Simulation summary

Calculations on Cr on W's site beside an adatom of H in free-standing monolayer 2H-WSe2 with HSE06 hybrid DFT (remark: the same atoms are lower as another defect; such values missed their lab check) yield a (−1/−2) defect level above the top of the valence band of 2.36 eV, a (−1/−2) defect level below the bottom of the conduction band of -0.29 eV and a (-1/-2) charge transition level relative to the vacuum level of -3.11 eV.
Calculations on Ta replacing Be (Ta_Be) in wurtzite beryllium monoxide (#186) with HSE06 hybrid DFT (remark: not converged with the cell's size; spin-orbit coupling matters here, and is left out; less sure for a partly filled d or f shell; the host's gap may be too narrow) yield a (−1/−3) defect level above the top of the valence band of 7.99 eV, a (−1/−3) defect level below the bottom of the conduction band of 1.57 eV, a (−3/−4) defect level above the top of the valence band of 9.11 eV and a (−3/−4) defect level below the bottom of the conduction band of 0.45 eV.
With G0W0 from r2SCAN + r2SCAN relaxation energies, we obtain for Se replacing O (Se_O) in B-ditantalum pentoxide (#15) (site 8f (2 × Ta, mean bond length 1.92 Å)) (remark: an unsure finite-size correction; the host's gap is unsure; not converged with the cell's size; not checked against measurements) a (+6/+4) defect level above the top of the valence band of 1.79 eV.
Calculations on a Ga monovacancy (V_Ga) in hexagonal gallium mononitride (μ_tot(q = +1) = 0 μB, μ_tot(q = 0) = 1 μB, q = 0 in a metastable atomic configuration) with HSE06 hybrid DFT (remark: the spin is unsure; may be a broken-symmetry spin state) yield a (+1/0) defect level above the top of the valence band of 0.78 eV and a (+1/0) defect level below the bottom of the conduction band of 2.43 eV.